DFT results

Fe1 O6 Ru1 Sr1 (P312) was studied in r2SCAN+U, where its energy of formation equals -1.7 eV per atom.
Within r²SCAN, Co1 N1 O1 Zn1 (P4/nmm) is found to have an energy of formation of -0.5 eV per atom.
Within r2SCAN+U, Ag5 Co2 F12 (C2/m) is found to have an energy of formation of -1.6 eV per atom.
IrMoO6 (P21/c) was studied in r²SCAN, where its energy of formation equals -1.3 eV per atom.